First-principles data

Formula, System, Theory, Remark, Result
bare (110)-oriented molybdenum surface, "N atom (bonded to H and 2 C, and to Mo of the surface) of intact adsorbed pyrrole, coverage = 0.89/nm2", RPBE ΔSCF on r²SCAN+rVV10 geometries, "its lab check passed, but had no case like this", "core-level N 1s binding energy (from the Fermi level, calibrated to one measured line) 399.81 eV"
bare (110)-oriented tungsten surface, "N atom (in C8H23HfN4; bonded to 2 C and Hf, and to W of the surface; one of 3 alike) of reacted Hf(NMe2)4 (split into C8H23HfN4 (on W) and H (on W)), coverage = 0.88/nm2", PBEsol ΔSCF on r²SCAN+rVV10 geometries, "its lab check passed, but had no case like this; other products may be lower", "core-level N 1s binding energy (from the Fermi level, calibrated to one measured line) 398.99 eV"
bare C54-TiSi2(001), "N atom (bonded to O, and to 2 Si and Ti of the surface) of intact adsorbed NO, coverage 0.64 per nm²", r²SCAN ΔSCF on r²SCAN+rVV10 geometries, "its lab check passed, but had no case like this; the thin slab distorts; the surface is metastable, as it has a lower form; at best metastable, as a reacted form is lower", "core-level N 1s binding energy (from the Fermi level, calibrated to one measured line) 398.66 eV"
"AlN(10-10), with one NH2 on each top Al and one H on each top N", "surface N atom (bonded to 2 H and Al, and to Al of the adsorbate; donating 2 H bonds to N; level with the adsorbate-free surface's top heavy atom) beside the adsorbed product of the step N-H* + AlMe3 → N-AlMe2* + CH4, coverage 1.08 per nm²", r²SCAN ΔSCF on r²SCAN+rVV10 geometries, "its lab check passed, but had no case like this; the product may have lower forms", "core-level N 1s binding energy (from the vacuum level of the adsorbate-free surface, calibrated to one measured line) 402.63 eV; core-level N 1s binding-energy shift (relative to the substrate's own line) 1.77 eV; initial-state part of the N 1s shift (relative to the substrate's own line) 0.72 eV; final-state (screening) part of the N 1s shift (relative to the substrate's own line) 1.05 eV"
"NH₂- and NH-covered beta-phase Si₃N₄(0001) (6.0 and 6.0 per nm², respectively)", "surface N atom (bonded to H and Si, and to Si of the adsorbate; 0.1 Å below the adsorbate-free surface's top heavy atom) beside the adsorbed product of the step N-H* + N-SiHCl2* → (N)2SiHCl* + HCl (earlier: SiHCl3 binds at N-H and loses Cl as HCl), coverage = 0.67/nm2", r²SCAN ΔSCF on r²SCAN+rVV10 geometries, "its lab check passed, but had no case like this; the product may have lower forms", "core-level N 1s binding energy (from the vacuum level of the adsorbate-free surface, calibrated to one measured line) 401.30 eV; core-level N 1s binding-energy shift (relative to the substrate's own line) 0.88 eV; initial-state part of the N 1s shift (relative to the substrate's own line) 0.35 eV; final-state (screening) part of the N 1s shift (relative to the substrate's own line) 0.53 eV"
a-Al₂O₃/a-InGaZnO₄ stack, "added N atom (bonded to 1 Al at 1.78 Å, 1 Ga at 1.89 Å and 1 In at 2.12 Å; 0.1 Å into the amorphous InGaZnO4 from the interface) at an O vacancy with added N (charge -1; 0.1 Å into the amorphous InGaZnO4 from the interface) in a stack", PBEsol ΔSCF on HSE06 geometries, atoms' shifts narrowly missed their lab check; one small model of the interface; includes a wider rearrangement of the stack, "core-level N 1s binding energy (from the valence band maximum of amorphous InGaZnO4, calibrated to one measured line) 394.34 eV"
bare TiN(100), "N atom (bonded to N and C, and to Ti of the surface) of intact adsorbed benzotriazole, coverage 0.86 per nm²", RPBE ΔSCF on r²SCAN+rVV10 geometries, "its lab check passed, but had no case like this", "core-level N 1s binding energy (from the Fermi level, calibrated to one measured line) 399.24 eV; core-level N 1s binding-energy shift (relative to the substrate's own line) 2.02 eV"
TaN(001)/a-HfO₂/TaN(001) stack with 4.8 extra O atoms per nm², N atom (bonded to 6 Ta at 2.17 to 2.30 Å; 3.1 Å from the defect's centre; 2.2 Å into the electrode from the electrode's outer plane) at an N vacancy (4.4 Å into the electrode from the electrode's outer plane) in a stack, r²SCAN ΔSCF, "atoms' shifts narrowly missed their lab check; one small model of the interface; the stack has a lower, rebuilt form", "core-level N 1s binding energy (from the Fermi level, calibrated to one measured line) 398.08 eV; core-level N 1s binding-energy shift (relative to the mean line inside the electrode without the defect) 0.06 eV"
F-covered Si(100)-p(2×1) with all dimers doubly occupied (one F per dimer Si), "N atom (bonded to 2 H and N; donating an H bond to F) of intact adsorbed N2H4, coverage = 0.85/nm2", HSE06 ΔSCF on r²SCAN+rVV10 geometries, -, "core-level N 1s binding energy (from the vacuum level of the adsorbate-free surface, calibrated to one measured line) 406.48 eV"
gaseous nitrogen trifluoride (NF3), "N atom (bonded to 3 F), isolated molecule", PBEsol ΔSCF on r²SCAN+rVV10 geometries, -, "core-level N 1s binding energy (from the vacuum level, calibrated to one measured line) 414.13 eV; core-level N 1s binding-energy shift (relative to N bonded to 3 H in gaseous NH3) 8.61 eV"
pristine NiSi(010) in the Pnma setting with b as the smallest lattice parameter, "N atom (bonded to 3 H, and to Si of the surface) of intact adsorbed NH3, coverage = 0.89/nm2", RPBE ΔSCF on r²SCAN+rVV10 geometries, "its lab check passed, but had no case like this; the thin slab distorts; the surface is metastable, as it has a lower form", "core-level N 1s binding energy (from the Fermi level, calibrated to one measured line) 401.13 eV"
m-ZrO₂(010) with TiN(001) top and bottom electrodes, mean line of the regular N atoms inside the electrode in a stack, r²SCAN ΔSCF, "one small model of the interface; the stack has a lower, rebuilt form", "core-level N 1s binding energy (from the Fermi level, calibrated to one measured line) 397.03 eV"